First-principles data

* reaction MoCp2* + O* → Mo(Cp)* + cyclo[CH(O)CHCHCHCH]* on Mo(111): r2SCAN+rVV10//rev-vdW-DF2 (remark: this method puts whole depositions too far uphill) reaction energy for separately adsorbed reactants and products 0.83 eV
* reaction Ru(cyclo[CH2CHCHCHCHCH])(cymene)* → Ru(cymene)* + cyclo[CH2CHCHCHCHCH]* on Ru(0001), cymene: p-cymene: r2SCAN+rVV10//rev-vdW-DF2 (remark: this method puts whole depositions too far uphill) reaction energy for separately adsorbed reactants and products -0.60 eV